compound  symmetry  system  theory  V/N [Å³/atom]
TeAs2  No. 164  -0.75% axial strain in the [1-100] direction  rev-vdW-DF2  25
C2H6Zn  No. 14  6 GPa  r2SCAN+D3(BJ)  7